Ca-La-Co compound CaLa₂Co₂ (P2/m) by PBEsol => N(E) within ~0.4 eV of EF 1.219 states/eV per atom, maximum phonon frequency at Γ (simulation cell) 177.1 cm^-1